At the HSE06 on r2SCAN geometries level, MgZnO₂:Nb (space group Pmc2₁) with Nb substituting 6.25% of Mg, [Nb_Mg] = 1.3×10²¹ cm⁻³ (non-SOC calculation, ordered alloy host at its undoped r2SCAN lattice constants, periodic neutral impurity array) (remark: not checked against measurements) shows a calculated band gap of the undoped host of 3.844 eV. At the TASK on r2SCAN geometries level, Si₃Ge (P-4m2) doped with selenium to 7.5×10²⁰ cm⁻³ (2.08% of the silicon sites) (ordered alloy, periodic neutral dopants, site beside 2 Si and 2 Ge, undoped r2SCAN lattice, site symmetry mm2, no SOC) (remark: not checked against measurements) shows a calculated band gap of the undoped host of 0.757 eV. According to TASK on r2SCAN geometries, the F-43m GaAs host with lead incorporated at 3.12% of the gallium lattice positions (6.9×10²⁰ cm⁻³) (neutral dopants in a periodic supercell, undoped r2SCAN lattice parameters, without SOC) (remark: not checked against measurements) has a calculated band gap of the undoped host of 1.550 eV. According to r2SCAN meta-GGA, Ge-doped GaP (F-43m, 6.25% of Ga sites substituted, 1.5×10²¹ cm⁻³) (neutral dopants in a periodic supercell, undoped r2SCAN lattice parameters, without SOC) (remark: not checked against measurements) has a calculated band gap of the undoped host of 1.848 eV.